Relaxed structures from a DFT study of the aqueous cleavage of the Si-Si bond of Si(OH)F-Si on an edge of a ten-atom cage cut from silicon and capped with H, as on a (100) face (a cluster model of silicon) by water (helped by NH3); 3 further explicit waters

They can include metastable forms and fragments. Learned potentials proposed many of the starting structures.

The reactants' complex (1 F, 26 H, 1 N, 5 O and 10 Si atoms, singlet), relaxed in B3LYP-D4 in a continuum of water:
43
pbc="F F F"
O -1.76 -0.527 -1
Si -0.298 -1.158 -1.112
F -0.281 -2.342 -2.269
Si 1.318 0.421 -1.809
Si 1.484 2.067 -0.145
Si 2.092 1.078 1.897
Si 4.19 0.056 1.629
Si 4.064 -1.599 -0.032
Si 3.412 -0.608 -2.059
Si 2.491 -3.217 0.615
Si 0.386 -2.216 0.888
Si 0.54 -0.561 2.544
O -2.584 1.136 -2.912
N -2.498 1.565 0.641
O -2.636 3.473 -1.51
O -4.877 0.247 1.556
O -3.713 -1.842 0.235
H -1.858 1.791 1.407
H 0.907 1.055 -3.097
H 2.511 3.081 -0.514
H 0.184 2.779 0.001
H 2.182 2.127 2.954
H 4.623 -0.556 2.917
H 5.205 1.078 1.248
H 5.401 -2.241 -0.198
H 4.44 0.389 -2.471
H 3.343 -1.649 -3.124
H 2.936 -3.855 1.885
H 2.415 -4.285 -0.422
H -0.618 -3.242 1.303
H 0.974 -1.153 3.841
H -0.795 0.065 2.76
H -1.938 1.078 -3.632
H -2.267 0.481 -2.224
H -2.596 2.385 0.009
H -2.119 0.762 0.073
H -3.42 1.277 1.026
H -2.57 2.685 -2.108
H -1.783 3.925 -1.594
H -5.709 0.463 1.109
H -4.535 -0.561 1.094
H -3.286 -2.467 0.841
H -2.958 -1.383 -0.239

The products' complex (1 F, 26 H, 1 N, 5 O and 10 Si atoms, singlet), relaxed in B3LYP-D4 in a continuum of water:
43
pbc="F F F"
O -1.164 -1.032 -1.947
Si -0.346 -1.973 -0.959
F -0.286 -3.482 -1.628
Si 1.929 -1.492 -0.606
Si 2.448 -2.102 1.6
Si 1.863 -0.451 3.163
Si 3.187 1.423 2.67
Si 2.513 2.308 0.605
Si 2.687 0.683 -1.087
Si 0.351 3.173 0.887
Si -1.15 1.453 1.417
Si -0.398 0.189 3.248
O -3.739 -0.493 -1.534
N -1.025 1.489 -2.708
O -1.64 -1.725 -4.505
O -3.554 -1.427 1.008
O -1.017 -2.215 0.519
H -4.264 -1.033 -2.144
H 2.721 -2.375 -1.515
H 1.786 -3.395 1.93
H 3.918 -2.31 1.747
H 2.224 -0.954 4.522
H 3.046 2.466 3.725
H 4.621 1.02 2.618
H 3.423 3.429 0.222
H 2.026 1.189 -2.325
H 4.141 0.565 -1.4
H -0.097 3.867 -0.354
H 0.391 4.181 1.983
H -2.494 2.015 1.731
H -0.53 1.059 4.453
H -1.273 -0.995 3.464
H -2.786 -0.733 -1.725
H -4.142 -2.185 1.146
H -1.671 2.048 -2.141
H -1.331 1.52 -3.686
H -0.088 1.898 -2.642
H -1.429 -1.505 -3.558
H -0.834 -2.141 -4.845
H -1.952 -1.933 0.707
H -3.766 -1.095 0.097
H -1.019 0.466 -2.359
H -1.279 0.609 0.208

An intermediate (1 F, 26 H, 1 N, 5 O and 10 Si atoms, singlet), relaxed in B3LYP-D4 in a continuum of water:
43
pbc="F F F"
O -0.69 -0.269 -2.022
Si 0.452 -0.691 -0.828
F 1.239 -1.749 -2.073
Si -0.902 0.522 0.815
Si -1.295 2.779 0.313
Si 0.757 3.91 0.239
Si 1.768 3.807 2.355
Si 2.043 1.568 3.005
Si -0.045 0.504 2.999
Si 3.411 0.5 1.43
Si 2.465 0.554 -0.721
Si 2.137 2.807 -1.301
O -1.908 -3.249 1.224
N -2.769 -3.342 -1.497
O -0.374 -3.736 -2.998
O 0.311 -2.08 0.15
O -3.396 -0.612 -2.036
H -0.462 -0.588 -2.91
H -2.27 -0.09 0.933
H -2.182 3.446 1.312
H -1.966 2.923 -1.012
H 0.586 5.338 -0.162
H 3.091 4.495 2.322
H 0.924 4.525 3.354
H 2.684 1.517 4.354
H -0.942 1.189 3.977
H 0.131 -0.894 3.492
H 4.749 1.16 1.407
H 3.636 -0.914 1.848
H 3.521 0.039 -1.648
H 1.529 2.895 -2.661
H 3.455 3.503 -1.373
H -2.416 -2.61 1.746
H -1.101 -2.758 0.93
H -3.487 -4.033 -1.732
H -3.111 -2.382 -1.718
H -1.901 -3.534 -2.046
H 0.061 -4.587 -2.836
H 0.27 -3.059 -2.694
H 0.78 -2.855 -0.201
H -2.549 -3.389 -0.478
H -3.796 -0.171 -1.271
H -2.434 -0.388 -1.987

An intermediate (1 F, 26 H, 1 N, 5 O and 10 Si atoms, singlet), relaxed in B3LYP-D4 in a continuum of water:
43
pbc="F F F"
O -0.838 -0.763 -2.723
Si -0.162 -1.815 -1.668
F -0.217 -3.283 -2.374
Si 2.072 -1.261 -1.276
Si 2.822 -2.249 0.731
Si 3.047 -0.829 2.591
Si 4.021 1.185 1.888
Si 2.511 2.271 0.46
Si 2.481 1.041 -1.535
Si 0.38 2.401 1.439
Si -0.528 0.272 1.865
Si 0.959 -0.373 3.567
O -3.392 -1.155 -3.332
N -3.606 1.101 -0.131
O -1.606 1.823 -1.949
O -3.796 -1.675 -0.667
O -1.086 -2.033 -0.328
H -1.79 -0.909 -3.015
H 2.804 -1.943 -2.387
H 1.911 -3.384 1.053
H 4.157 -2.845 0.428
H 3.979 -1.52 3.535
H 4.31 2.039 3.076
H 5.32 0.946 1.194
H 3.045 3.626 0.118
H 1.488 1.594 -2.498
H 3.821 1.156 -2.182
H -0.45 3.175 0.459
H 0.528 3.331 2.606
H -1.707 0.729 2.715
H 1.225 0.574 4.699
H 0.527 -1.645 4.23
H -3.827 -0.325 -3.582
H -4.378 -2.323 -0.242
H -3.762 0.076 -0.251
H -4.471 1.609 -0.344
H -3.337 1.295 0.839
H -0.902 2.33 -1.515
H -1.191 0.972 -2.208
H -2.87 -1.954 -0.47
H -3.714 -1.355 -2.421
H -2.842 1.412 -0.783
H -0.936 -1.323 0.391
